DFT results

Cu (copper) [Fm3̄m, No. 225], pair of Si atoms, each substituting for Cu,, 3.66 Å pair in a 108-site cell, parent sites 3.57 Å apart, 4 host atoms common to both first shells by DFT (r2SCAN) (remark: this method missed its lab check on indium's pairs in Cu and Ag; may not be converged with the k-mesh) → pair binding energy (positive when binding is favorable) -0.030 eV